According to rev-vdW-DF2, AlH2(iPr-amd) adsorbed on Al-terminated Ni2Al3(10-11) (iPr-amd: N,N'-diisopropylacetamidinate) has a shortest Al(adsorbate)–Al(surface) bond length of 2.90 Å, a shortest C–Al bond length between adsorbate and surface of 2.08 Å, a shortest N–Al bond length between adsorbate and surface of 2.04 Å, a shortest H–Al bond length between adsorbate and surface of 1.76 Å, an Al–C bond length in the adsorbate of 2.44 Å and a largest C-C bond length inside the adsorbate of 1.53 Å.
At the HSE06 on r2SCAN geometries level, a Zn atom (neighbours O at 1.95, 1.97, 2.04 and 2.05 Å; nearest metal Zn at 2.84 Å; 6.15 Å from the defect) at an O vacancy holding one H (charge 0; as H on metal; the missing O was bonded to 1 In and 2 Zn; nearest metals Zn at 1.8 Å, Zn at 1.9 Å, In at 2.5 Å, Zn at 2.8 Å and In at 3.0 Å) in amorphous multicomponent oxide with In, Ga and Zn cations in a mole ratio of 1:1:4 (remark: not checked against measurements; a learned potential made the glass; the isotropic part lacks core polarization; this form is never the stable one in HSE06) shows an a_iso(⁶⁷Zn) of 6.5 MHz, a ⁶⁷Zn hyperfine principal value (smallest in magnitude) of 6.0 MHz, a principal ⁶⁷Zn HFCC (middle in magnitude) of 6.1 MHz and a largest-magnitude ⁶⁷Zn A-tensor principal component of 7.5 MHz.